DFT results

Calculations on tetragonal NiZr4Si [I422, tetragonal] with r2SCAN yield a Ni–Si nearest-neighbor distance of 2.69 Å and a Zr–Ni nearest-neighbor distance of 2.79 Å.
Measurements on GaHfCo2 (Heusler) find a saturation moment per atom of 0.15 μB. Calculations on tetragonal GaHfCo2 [P4/mmm, tetragonal] with r2SCAN yield a net magnetization of 0.22 T and a spin polarization P at the Fermi energy of 89 %.
Calculations on tetragonal PdBiAgF6 [P42nm, tetragonal] with r2SCAN yield a Pd–F nearest-neighbor distance of 2.18 Å, a Bi–F nearest-neighbor distance of 2.25 Å and an Ag–F nearest-neighbor distance of 2.36 Å.
With r2SCAN, we obtain for monoclinic calcium sulfite [P21/m, monoclinic] a Bader partial charge averaged over Ca sites of 1.68 e, a Bader partial charge averaged over S sites of 2.60 e and a Bader partial charge averaged over O sites of -1.43 e.
Calculations on monoclinic AuSr2Ge [P21/m, monoclinic] with r2SCAN (remark: metallic, and in good metals electrons carry most of the heat) yield a ratio of bulk to shear moduli (K/G) of 1.90, a compressional wave velocity of 3.34 km s⁻¹, a shear wave velocity of 1.86 km s⁻¹, a vm of 2.07 km s⁻¹, a θ_Debye of 199 K and a glass limit of κ_lat of 0.41 W m⁻¹ K⁻¹.
With r2SCAN, we obtain for monoclinic ordered Sc2Hf0.5Zr0.5 [C2/c, monoclinic] a Sc–Hf nearest-neighbor distance of 3.04 Å, a Sc–Zr nearest-neighbor distance of 3.05 Å and a first-neighbor distance r(Sc–Sc) of 3.18 Å.
Calculations on rhombohedral AuRhLa2 [R-3m, rhombohedral] with r2SCAN yield an atomic volume of 28 Å³ per atom.
Calculations on CsK2CdH5 [I4/mcm] with r2SCAN shifted to the HSE06 gap yield a static refractive index n(0) of 1.72, an electronic dielectric constant of 2.96, an index of refraction at 589 nm of 1.77, a birefringence Δn at long wavelengths of 0.029, a 589 nm birefringence of 0.032 and an Abbe value of 21.